| Crystal | Space group | System | Functional | Remark | Result |
|---|---|---|---|---|---|
| GaSb (gallium antimonide) | - | point defect Zn_Ga, ground-state configuration in each charge state | hybrid DFT (HSE06) | not checked against measurements | charge-state -1 relaxation volume, Fermi level pinned to the valence band edge -2.0 Å3; relaxation volume for q = -1, EF at the CBM -26.5 Å3; ∂E^f/∂ε_biax, (001) plane, tensile ε > 0, q = -1, EF = VBM 8 meV/%; dE_f/dε (uniaxial stress ∥ [110], tensile ε > 0, q = -1, EF = E_VBM) 4 meV/% |
| hafnon (hafnium silicate) | - | point defect Cᵢ, most stable configuration on the diffusion path | DFT (r2SCAN) | a rival form or path lies close; an unsure charge correction; not checked against measurements | charge-state +4 relaxation volume, Fermi level pinned to the valence band edge 9.8 Å3; relaxation volume for q = +4, EF at the CBM 25.7 Å3 |
| Ag (silver) | No. 225 | S solute atom at an Ag lattice site, coherent TB on (111), | r2SCAN (VASP) | - | relaxation volume far from the fault -3.8 Å3 |
| Si (silicon) | - | Se_Si–Al_Si center, ground-state configuration in each charge state | hybrid DFT (HSE06) | - | charge-state +1 relaxation volume, Fermi level pinned to the valence band edge 9.3 Å3; relaxation volume for q = +1, EF at the CBM 6.5 Å3; ∂E^f/∂ε_biax, (001) plane, tensile ε > 0, q = +1, EF = VBM -72 meV/%; lowest slope of formation energy vs. tensile strain among defect orientations, uniaxial stress along [110], charge +1, Fermi level at the valence band maximum -38 meV/%; upper limit over orientations of the formation energy vs. tensile strain slope, uniaxial stress along [110], charge +1, Fermi energy at the valence band edge -29 meV/% |